First-principles data

1. Ba₃Ag₈ in Immm, #71, Pd_Ag (site 3 of 4), 6.25% Pd substitution: BEEF-vdW average DOS within approximately ±0.4 eV of the Fermi level 0.375 states/eV per atom
2. CaHfIrGa in F4̄3m, #216: PBEsol atomic volume 17.3 Å³/atom